{"compound": "a-Al₂O₃ with OH coverage of 7.2 nm⁻²", "system": "surface Al atom (bonded to 4 O, and to O of the adsorbate; 1.7 Å below the adsorbate-free surface's top heavy atom) beside intact adsorbed AlMe2(OiPr), adsorbed at a surface density of 0.90 × 10¹⁴ per cm²", "method": "PBEsol ΔSCF on r²SCAN+rVV10 geometries", "remark": "its lab check passed, but had no case like this; one small patch, and a learned potential made the glass; the surface is metastable, as it has a lower form; its calibration, in a metal, may not carry over; a bond of the surface opens", "EB(Al 2p3/2) (adsorbate-free surface E_vac = 0, calibrated to one experimental line) [eV]": 79.49}